DFT results

compound, case, theory, remark, result
gas-phase reaction Y(NMe2)3 → Y(NMe2)2 + NMe2, -, CCSD(T)//PBE0-D3(BJ), not checked against measurements, bond dissociation enthalpy at 298 K 347.4 kJ mol⁻¹
gas-phase dissociation GeMeCl3⁺ → GeCl3⁺ + CH3, -, ωB97M-V//ωB97X-D3(BJ), not checked against measurements, 0 K dissociation energy 1.11 eV
gas-phase reaction Al(hfac)Cl2 → Al(hfac)Cl + Cl, hfac: hexafluoroacetylacetonate, CCSD(T)//PBE0-D3(BJ), not checked against measurements, ΔH_298K of reaction 428.8 kJ mol⁻¹
"Ru(0001)-p(2×2)-O (θ = 1/4, hcp sites)", "surface Ru atom (bonded to O and 9 Ru, and to Sn of the adsorbate; 1.1 Å below the adsorbate-free surface's top heavy atom) beside intact adsorbed Sn(NMe2)4, coverage 0.99 per nm²", r2SCAN ΔSCF on r2SCAN+rVV10 geometries, "its lab check passed, but had no case like this; at best metastable, as a reacted form is lower; a bond of the surface opens", "Ru 3d5/2 XPS peak position on a Fermi-referenced binding-energy scale calibrated with one measured line 279.98 eV; Ru 3d5/2 binding energy shift relative to the substrate peak -0.01 eV; Ru 3d5/2 initial-state shift vs. the substrate line 0.02 eV; Ru 3d5/2 XPS shift due to final-state effects, measured from the substrate's own peak -0.03 eV"
methyl-terminated OSG (SiCOH) with Me/Si = 1.0 (Si22C22O33H66 cell), "one Ne atom, at one cell's lowest site, centred 2.65 Å from the nearest atom of the undisturbed glass, closest contact Ne to H 2.66 Å, at rest", r2SCAN+rVV10, the glass is a bond-switching model, Bader effective charge of neon -0.02 e; maximum host-atom displacement 0.03 angstrom; strain energy of the glass network 0.00 eV
α-cristobalite SiO2(101) surface with 4.9 single silanol groups per nm², "band of the scissor of NH2 bonded to Hf (one mode per cell) at the reacting site after the step O-HfCl3* + NH3 → O-HfCl2(NH2)* + HCl (earlier: HfCl4 binds at O-H and loses Cl as HCl), 1.6 nm² cell", r2SCAN+rVV10, not checked against measurements; the product may have lower forms, "integrated IR absorption intensity per cell, polarised along the surface normal 7.3 km/mol"
dissociation of adsorbed Ti(CH3)Cl into adsorbed TiCl and CH3 on the Si-terminated C54 TiSi2(111) surface, -, RPBE//rev-vdW-DF2, the top lies below the separated reactants or products, Ea from the adsorbed reactant -0.03 eV
"amorphous mixed oxide of indium, gallium and zinc in the atomic proportions 5:1:6", "O atom (bonded to 2 In and 2 Zn; 3.61 Å from the defect) at interstitial H (charge +1; as a hydroxyl; nearest metals Zn at 2.2 Å, Zn at 2.5 Å, In at 2.6 Å, In at 2.7 Å and Ga at 2.9 Å)", LAK on r2SCAN geometries, such values missed their lab check; a learned potential made the glass, ¹⁷O QCC (C_Q) 2.01 MHz
the gas-phase reaction P(OtBu)3 → P(OtBu)2 + OtBu, -, a collision-limit estimate on r2SCAN-D4//PBE0-D3(BJ), not checked against measurements, "upper-bound log10 k(p→∞) at 200 °C, with k in s⁻¹ -17.8; upper-bound log10 k(p→∞) at 300 °C, with k in s⁻¹ -11.0; upper-bound log10 k(p→∞) at 400 °C, with k in s⁻¹ -6.2"
oxygen vacancy in TiN(001)/monoclinic HfO2(010)/TiN(001) capacitor stack with 3.7 nm⁻² of additional oxygen, "4.7 Å from the electrode's outer plane at interface 2, in the monoclinic HfO2, at a site bonded to 3 Hf, 9.4×10¹³ per cm²", HSE06, one site in one model; only metastable here; includes a wider rearrangement of the stack; not checked against measurements, "formation energy at the Fermi energy of the electrode, using the O2 molecule as the chemical potential reference 6.33 eV; E_scav of this O onto an interior N site of the electrode, that N pushed towards or into the interface (negative = favourable) 7.35 eV; energy cost of moving oxygen from this site into an existing nitrogen vacancy in the electrode (negative when favourable) 2.52 eV; O transfer energy from this site to the nearer interface (negative = favourable) 4.09 eV"
tetragonal (P42/nmc) HfO2 with uncompensated vacancies on 1.56% of the O sites, "clamped to the polar phase's (111) plane at 0% biaxial strain, in its own lowest orientation, Hf32O63 cell", r2SCAN+rVV10, not checked against measurements, computed VBM–CBM gap (counting any defect levels) 1.96 eV
MoO2N adsorbed on the Mo/N-terminated (001) surface of β-Mo2N, -, rev-vdW-DF2, this method missed its lab check, "formation energy taking Mo(s), NH3(g), H2O(g) and H2(g) as the reference states -2.01 eV"